crystal, space group, case, functional, remark, result
zinc-blende GeSi, F-43m, N on Ge's site, HSE, this method missed its lab check, acceptor ionization energy (−/0) 0.80 eV; acceptor level (−/0) below E_c 0.29 eV
2H-Se2W, P63/mmc, C_i defect, G0W0 from r2SCAN + r2SCAN+rVV10 relaxation energies, a lower state may be missing; not converged with the cell's size; not checked against measurements, acceptor ionization energy (−/0) 0.77 eV; double acceptor level (2−/−) above E_v 1.28 eV
tin vacancy in free-standing single-layer 1T-SnS2, -, -, rev-vdW-DF2, the same atoms are lower as another defect; such values missed their lab check, acceptor ionization energy (−/0) 1.79 eV; acceptor level (−/0) below E_c -0.30 eV; ε(0/-1) − E_vac -5.16 eV; transition level (0/2+) above E_v 0.16 eV; transition level (0/2+) below E_c 1.32 eV; ε(+2/0) − E_vac -6.78 eV
O2 on Se's site in free-standing monolayer PdSe2 (pentagonal), -, -, r2SCAN+rVV10, the carrier is lower when delocalised; the same atoms are lower as another defect; such values missed their lab check, donor level (0/+) above E_v -0.60 eV; donor ionization energy (0/+) 2.21 eV; ε(+1/0) − E_vac -6.21 eV
monoclinic ZrO2, P21/c, "Os on Zr's site, net spin 0 μB at charge -2 and 1 μB at charge -3, in a metastable form at charge -2", DD-r2SCAN, one charge is never the lowest (negative U), triple acceptor level (3−/2−) above E_v 5.09 eV; triple acceptor level (3−/2−) below E_c 0.92 eV
wurtzite AlN, -, Fe_i defect, G0W0 from r2SCAN + r2SCAN relaxation energies, a lower state may be missing; less sure for a partly filled d or f shell; an unsure finite-size correction; the host's gap may be too narrow; not converged with the cell's size; not checked against measurements, triple donor level (2+/3+) above E_v 0.61 eV
rutile SnO2, P42/mnm, "N on O's site next to a vacancy of O, in its lowest form at each charge", r²SCAN, not checked against measurements, "double donor level (+/2+) above E_v 0.59 eV; pressure coefficient of ε(+2/+1) − E_V -4 meV/GPa; pressure dependence of the (+2/+1) level depth below E_C, d(E_C − E_T)/dP 58 meV/GPa"
CuAu-ordered AlAs2Ga, P-4m2, "Ag_i defect, an ordered alloy", r2SCAN with HSE06 band edges, a lower state may be missing; the guest may have taken a host atom's site; less sure for a partly filled d or f shell, transition level (−/+) above E_v 1.50 eV; transition level (−/+) below E_c 0.34 eV
HfO4Si, I41/amd, "v_O–P_Si center, in its lowest form at each charge", HSE, not checked against measurements, "transition level (−/+) above E_v 5.76 eV; pressure coefficient of ε(+1/-1) − E_V 17 meV/GPa; pressure dependence of the (+1/-1) level depth below E_C, d(E_C − E_T)/dP 8 meV/GPa"
monolayer puckered GeS (free-standing) containing S_Ge, -, -, dielectric-dependent range-separated hybrid r2SCAN, the same atoms are lower as another defect; an unsure charge correction; such values missed their lab check, transition level (2−/0) above E_v 2.16 eV; transition level (2−/0) below E_c 1.30 eV; ε(0/-2) − E_vac -3.98 eV
lead zirconium titanium oxide (Pb2ZrTiO6), R3m, "C_Pb defect, on the 3a site with 9 O neighbours at a mean 2.77 Å", DD-RSH-CAM, -, transition level (−/2+) above E_v 3.25 eV; transition level (−/2+) below E_c 1.13 eV
β-N4Si3, -, "Pt_i defect, net spin 1 μB at charge -1 and 0 μB at charge -2", HISS, one charge is never the lowest (negative U); this method missed its lab check, double acceptor level (2−/−) above E_v 4.77 eV; double acceptor level (2−/−) below E_c 1.85 eV
monoclinic HfO2, P21/c, Y_Hf defect, DD-RSH-CAM, this method missed its lab check, transition level (−/+) above E_v 1.52 eV; transition level (−/+) below E_c 5.26 eV
hexagonal La2O3, P-3m1, interstitial W, r2SCAN with HSE06 band edges, "a lower state may be missing; spin-orbit coupling matters here, and is left out; less sure for a partly filled d or f shell; r2SCAN misplaces the host's 4f levels; the host's gap may be too narrow", double donor level (+/2+) above E_v 3.33 eV; double donor level (+/2+) below E_c 1.95 eV; donor level (0/+) above E_v 3.94 eV; donor ionization energy (0/+) 1.34 eV
hafnium zirconium oxide (HfZrO4), Pc, "H_i–W_Hf center, an ordered alloy, in its lowest form at each charge", HSE, not checked against measurements, "donor level (0/+) above E_v 3.81 eV; pressure coefficient of ε(+1/0) − E_V -8 meV/GPa; pressure dependence of the (+1/0) level depth below E_C, d(E_C − E_T)/dP 19 meV/GPa"
cubic perovskite O3SrTi, -, Ru_Ti defect, DD-RSH-CAM, not converged with the cell's size; less sure for a partly filled d or f shell; a charge may not be stable, transition level (3+/4+) above E_v 0.19 eV; transition level (3+/4+) below E_c 4.08 eV